Simulation summary

compound & symmetry & case & functional & remark & result \\
\hline
CoCu7 & P2/m & Fe substituting for Cu (site 4 of 5), 1 in 28 & r2SCAN+rVV10 & - & average DOS within approximately ±0.4 eV of the Fermi level 0.418 states/eV per atom; spin polarisation near the Fermi level -33.30 %; net magnetic moment of the simulation cell (spin only) 10.19 Bohr magnetons; maximum local spin moment 3.091 Bohr magnetons \\
Ag2CuZn3(010) surface & Cmmm & 19.0 Å film & DFT-r2SCAN & - & average DOS within approximately ±0.2 eV of the Fermi level 0.252 states/eV per atom \\
MgHgS2(100) surface & Pna21 & 14.2 Å film & TASK & - & ionization potential (IP) 6.27 eV \\
RbSb2 & C2/m & - & HISS & - & calculated E_gap 1.06 eV \\
Ga7P4As2Sb & R3m & magnesium substituting for gallium (MgGa) (site 3 of 7), 1 in 21 & DFT-HSE06 & - & calculated largest Eg near the Fermi energy 0.567 eV; calculated ε(lowest unoccupied) − ε(highest occupied) 0.000 eV \\
BaMo2F8 & Immm & - & DFT-r2SCAN & not the ground state & maximum local spin moment 1.925 Bohr magnetons \\
Ru2Al11Pb & Imm2 & close pair & HSEsol+SOC & - & average DOS within approximately ±0.4 eV of the Fermi level 0.291 states/eV per atom \\
half-Heusler HfRuSb & - & neutral hafnium on the antimony site (HfSb), 24-atom cell & DFT (LDA) & - & average DOS within approximately ±0.4 eV of the Fermi level 0.855 states/eV per atom \\
LaScSe2 & - & slab model of the (11-20) surface, about 12 Å thick (on the ordered crystal's own axes), with Sm for the outermost La & DFT-PBEsol & - & mean nearest-neighbour distance 2.729 angstrom; thickness t measured between outermost atomic centres 10.15 angstrom; distance from a substituted site to the nearest host atom in the film 2.884 angstrom \\
TiSn3S4Se4 & Pm & Bi substituting for Sn (site 3 of 3), 1 in 6 & vdW-DF2 & doubtful: it includes the strain energy of another functional's geometry & substitution energy 0.79 eV \\
RbAgInCl6(100) surface & C2 & 6.9 Å film & r2SCAN+D3(BJ)-ATM & - & surface energy per unit area 0.20 J m-2 \\
Ru4AlGe5 & Amm2 & - & DFT-PBEsol & doubtful: the cell and its end members may not have kept one structure & alloy formation enthalpy from the I4/mmm parent compounds Ru2Al3 and Ru2Ge3 -9.201 meV/atom \\
Hf2TiSiC4 & P3m1 & - & DFT-HSE06 & - & calculated smallest direct gap 1.806 eV \\
LaMn7O12 & Im-3 & germanium substituting for manganese (GeMn) (4-fold site), 1 in 14 & DFT-PBEsol & - & substitution energy 1.64 eV \\
TiNi3Zn2(10-10) surface & P-3m1 & 3.5 Å film & BEEF-vdW & - & work function φ 3.89 eV \\
BeCdHg2Te4 & I-4 & - & DFT-PBEsol & - & polycrystalline longitudinal sound velocity 3.176 km s⁻¹; transverse acoustic velocity vT in polycrystalline form 1.623 km s⁻¹; elastic Debye temperature θD 172.7 K \\